Simulation summary

We ran r2SCAN meta-GGA on Mg2Ag3Ga2 (C2/m) and found that its bare plasma frequency ω_pl is 5.49 eV, its rms Fermi velocity ⟨v_F²⟩^(1/2) is 9.47 ×10⁵ m/s, its product of resistivity and mean free path is 16.7 ×10⁻¹⁶ Ω m², its plasma frequency along the direction where it is lowest is 3.94 eV, its max. plasma freq. is 6.65 eV and its product of resistivity and electron mean free path along the most favourable axis is 11.7 ×10⁻¹⁶ Ω m².

When Ti8FeAu3 (P4/mmm) is calculated with r2SCAN meta-GGA, the bare plasma frequency ω_pl is 3.15 eV, the rms Fermi velocity ⟨v_F²⟩^(1/2) is 3.67 ×10⁵ m/s, the product of resistivity and mean free path is 19.8 ×10⁻¹⁶ Ω m², the plasma frequency along the direction where it is lowest is 2.09 eV, the max. plasma freq. is 3.57 eV and the product of resistivity and electron mean free path along the most favourable axis is 15.4 ×10⁻¹⁶ Ω m².